First-principles data

non-crystalline InGaZnO4 formed by cooling at 3 kelvin per picosecond, Zn atom (bonded to 4 O; to 5 O without the defect; 3.96 Å from the defect) at an O vacancy holding one H (charge +1; as H on metal; the missing O was bonded to 1 In and 2 Ga; nearest metals Ga at 1.5 Å, Ga at 2.0 Å, In at 2.5 Å, In at 3.2 Å and Ga at 3.6 Å) by HSE06 on r2SCAN geometries (remark: such values missed their lab check; a learned potential made the glass; includes a lasting rearrangement of the glass) -> nuclear quadrupole coupling constant C_Q of ⁶⁷Zn -27.2 MHz